We ran PBEsol on rescaled r²SCAN geometries on an argon interstitial (Ar_i) in Ir (Fm-3m, no. 225) (Ar partial pressure 1 bar, compound phases not considered) (remark: not checked against measurements; the small cell strains the interstitial, raising its energy) and found that its log10 of the solubility in Ar atoms per host atom (100 °C) is -217.1, its log10 of the solubility in Ar atoms per host atom (400 °C) is -123.5 and its log10 of the solubility in Ar atoms per host atom (800 °C) is -80.2.
When an argon interstitial (Ar_i) in ZrN (Fm-3m, no. 225) (Ar kicks one N atom off its site and occupies it, Ar pressure of 1 bar, assuming no compound formation) is calculated with RPBE on rescaled r²SCAN geometries (remark: not checked against measurements; the small cell strains the interstitial, raising its energy), the log10 of the solubility in Ar atoms per host atom (100 °C) is -177.4, the log10 of the solubility in Ar atoms per host atom (400 °C) is -101.2 and the log10 of the solubility in Ar atoms per host atom (800 °C) is -65.9.